Q: What does DFT-PBEsol give for a Cu1 O4 Y2(110) slab [Cmce] (12.3 Å thick)?
A: The vacuum work function is 4.7 eV.

Q: What does DFT (LDA) give for a Si substitutional on Ga (Si_Ga) (8-fold site) in Co4 Ga3 Mg1 [R-3m] (1 out of 12)?
A: The electronic density of states near the Fermi level (within about 0.4 eV) is 0.520 states/eV per atom.

Q: What does DFT-r2SCAN give for a Cl substitutional on Se (Cl_Se) in La2 Pt1 Se1 [R-3m] (1 out of 7)?
A: The unit cell dimension a is 4.216 Å, the c is 22.39 Å, the mean dopant–neighbour distance over the 6 closest atoms is 3.227 Å and the relative variation of the volume per atom is 0.204 %.

Task: estimate the mBEEF result for the (100) surface of URh2Ge2 [P4/nmm] (4.1 Å film) (remark: not the ground state).
Answer: electronic density of states near the Fermi level (within about 0.2 eV) 0.784 states/eV per atom, spin polarization P close to the Fermi level 46.50 % and maximum local spin moment 2.154 μB